YScAlN3 (space group P3m1)
functional: hybrid DFT (HSE06)
theoretical energy gap: 1.32 eV